Fe4HfSi3 (P4/mmm) / hybrid DFT (HSE06) (remark: doubtful) / computed lowest direct bandgap: 0.741 eV
Lu2C3N6 (C2/m) / PET-MAD-S 1.6 (machine-learned potential) / polycrystalline shear modulus in the Voigt-Reuss-Hill approximation: 47.14 GPa / Hill-averaged Young's modulus: 123.3 GPa / Poisson's ratio (Hill): 0.307 / polycrystalline longitudinal elastic wave velocity v_l: 5.386 km s⁻¹ / shear sound speed (polycrystalline): 2.840 km s⁻¹ / Debye temperature derived from elastic moduli: 411.3 K